Q: What does GGA-PBE give for indium gallium aluminum phosphide (In2GaAlP4) in Pmm2?
A: The bulk modulus B0 is 69 GPa.